Simulation summary

Calculations on the band of the torsion of OH bonded to Si (mixed with the bend of OH bonded to Al; one mode per cell) at the reacting site before the step Al-O-H* + Hf(NMe2)4 → Al-O-Hf(NMe2)3* + HNMe2 (earlier: AlMe3 monomer binds at O-H and loses Me as CH4, then H2O replaces the grafted group's Me with OH, releasing CH4 (twice)) on α-cristobalite SiO2(101) surface with 4.9 single silanol groups per nm² (1.6 nm² cell) with PBEsol (remark: not checked against measurements; rough, from few k-points) yield an infrared intensity per cell, sum of the two in-plane polarizations of 76 km/mol.